First-principles data

| crystal | symmetry | system | functional | remark | CBM depth below vacuum [eV] | expt. |
|---|---|---|---|---|---|---|
| HgF2 | Fm-3m | (110) surface, 3.9 Å film | r²SCAN | - | 5.87 | - |
| BiSBr | P21/m | sheet, 2 layers | rVV10 | - | 5.22 | - |
| In2PbF4 | I4/mmm | sheet, 4 layers | HISS+SOC | - | 3.51 | - |
| CeH₂O₆P₂ | No. 164 | two-dimensional structure, N = 3 layers | rVV10 | - | 5.40 | - |
| PdSeO3 | C2/m | sheet, 3 layers | optB86b-vdW | - | 4.67 | - |
| W$_2$S$_3$Te | Cm | freestanding sheet, 1-layer | DFT-LDA | doubtful | 4.49 | - |
| Pt3TeS4Se | - | neutral S vacancy (site 2 of 2) in a sheet, 36-atom cell | rev-vdW-DF2 | doubtful | 4.24 | - |
| NaCaClBr$_2$ (100) surface | Cmcm | 4.1 Å thin film | WC | - | 2.64 | - |
| ThOPo | P4/nmm | sheet, 1 layer | HSE06+D3(BJ) | - | 4.09 | - |
| Rb4BeP2 | R-3m | (11-20) surface, 11.5 Å film | r²SCAN | - | 1.55 | - |
| Cs$_2$CaCl$_2$I$_2$ (100) surface | I4/mmm | 5.4 Å thin film | GGA-PBEsol | - | 1.55 | - |
| SnS (001) surface | P2$_1$2$_1$2$_1$ | 13.9 Å thin film | GGA-PBEsol | - | 3.61 | SnS (Pnma): electron affinity 3.65 eV (single crystal, 300 K, XPS and IPES) |